Computed values

bare W(110) surface, Si atom (in C6H15NSi; bonded to 2 H and N, and to 3 W of the surface) of reacted SiH3(NiPr2) (split into C6H16NSi (on W) and H (on W)), coverage 0.88 per nm² / RPBE ΔSCF on r2SCAN+rVV10 geometries (remark: its lab check passed, but had no case like this; other products may be lower) / binding energy of the Si 2p3/2 photoemission line (zero at the Fermi level, calibrated using one measured line): 100.41 eV
Mo(110) surface reaction C6H6* + O* → c-CCHCHCHCHCH* + OH* / rev-vdW-DF2 (remark: this method missed its lab check) / activation barrier from reactants adsorbed at infinite separation: 1.49 eV
gas-phase dissociative electron attachment e⁻ + ZnMe(NEtMe) → ZnMe + NEtMe⁻ / ωB97M-V//ωB97X-D3(BJ) (remark: not checked against measurements) / thermochemical onset at 0 K: 2.43 eV
OH-terminated amorphous SiO2 (4.1 OH nm⁻²), reaction O-H* + Hf(MeCp)2Me(OMe) → O-Hf(MeCp)2(OMe)* + CH4 (Hf(MeCp)2Me(OMe) = methoxo(methyl)bis(methylcyclopentadienyl)hafnium) at a full inhibitor layer of acetic acid (bound by AcOH + OH* → C2H3O2* + H2O; 3.4 per nm²), 1.45 nm² cell / rev-vdW-DF2//r2SCAN+rVV10 (remark: not checked against measurements; one patch of a glass that a learned potential made; the slab has a lower form) / apparent activation energy relative to the separated reactants: 0.97 eV / surface reaction barrier starting from the adsorbed state: 1.73 eV / inhibitor-induced shift in transition-state energy (inhibited minus uninhibited surface, each at its best site): 1.69 eV